Task: estimate the PBEsol on r²SCAN geometries result for vacancy-assisted hafnium migration in TiRu (space group Pm-3m, no. 221) (starting from Hf on Ru's site and a vacancy of Ru, whose lowest pair has Hf moved to Ti's site) (remark: not checked against measurements; a structure wasn't relaxed in its final electronic state; an upper bound; activation energies built on it missed their lab check).
Answer: migration barrier (in all three dimensions) 4.47 eV and top of the highest hop in which the guest moves (above the lowest guest-vacancy pair) 1.68 eV